First-principles data

## radium yttrium molybdenum oxide (Ra2YMoO6) in Fm-3m
HSE06 results
formation energy from the elements: -2.8 eV atom⁻¹

## Re7Os in P-6m2
PET-OMAD-S (machine-learned potential) results
formation energy from the elements: 0.0 eV atom⁻¹